DFT results

* C, 2D slab, uniaxial ΔL/L_0 = -2% along the in-plane direction orthogonal to a shortest lattice vector: GFN1-xTB (tight binding) E(ε) − E(0) 11.60 meV atom⁻¹, uniaxial stress as force per unit width (positive for tension) -7.157 N/m
* WRe2S3Se3, 2D slab, biaxial in-plane strain ε = +2%: GGA-PBEsol E(ε) − E(0) 9.419 meV atom⁻¹, mean in-plane 2D stress (positive = tensile) 2.518 N/m